First-principles data

TASK run on MgHg₂S₃ in Cc, monoclinic finished: median optical transition energy = 5.932 eV
r2SCAN meta-GGA run on cesium hexafluoroiodate(V) in R3̄, rhombohedral finished: median optical transition energy = 8.657 eV
DFT (PBEsol) run on Al₃B₃N₃SbP₂ in P31m, trigonal, (0001)-plane biaxial strain: -0.75% finished: median optical transition energy = 5.146 eV, E_strained − E_unstrained = 1.930 meV/atom, mean biaxial stress (tension positive) = -3.030 GPa
r2SCAN meta-GGA run on Bi₆O₈Se in R3̄, rhombohedral finished: median optical transition energy = 5.193 eV
DFT (PBEsol) run on Na₂TaVS₄ in P6̄m2, hexagonal (remark: doubtful: two programs disagree under PBEsol) finished: median optical transition energy = 2.886 eV
rSCAN run on BaSiO3 in P212121 finished: median optical transition energy = 11.91 eV
SCAN run on antifluorite dimagnesium germanide finished: median optical transition energy = 3.153 eV
HSE12s run on LiBi₂NbO₆ in R3, rhombohedral, R3 atomic arrangement with 50% mixed pairs finished: median optical transition energy = 6.931 eV
TASK run on InGaN₂ in P3̄m1, trigonal finished: median optical transition energy = 6.904 eV
LAK run on CuCNS in P63mc finished: median optical transition energy = 5.763 eV
r2SCAN meta-GGA run on Sr₂Ca₂AsBiO in I4mm, tetragonal, +3% (110) biaxial strain, out-of-plane dimension fixed finished: median optical transition energy = 3.924 eV, E_strained − E_unstrained = 16.25 meV/atom, mean biaxial stress (tension positive) = 3.099 GPa
WC run on LuSeH in P-6m2 finished: median optical transition energy = 5.072 eV
DFT (PBEsol) run on BeCu₂GeS₄ in Fmm2, orthorhombic (remark: doubtful: it relaxed to a cell whose proportions differ from the given one's by over 8%) finished: median optical transition energy = 4.681 eV, relative energy E_rel (reference: I4̄ ordering) = 26.57 meV/atom
TASK run on InNbF₈ in Amm2, orthorhombic finished: median optical transition energy = 11.56 eV
r2SCAN meta-GGA run on LaCuO2 in P63/mmc finished: median optical transition energy = 6.781 eV
DFT (PBEsol) run on Zn₂Cd₂SSe₂Te in Amm2, orthorhombic finished: median optical transition energy = 4.665 eV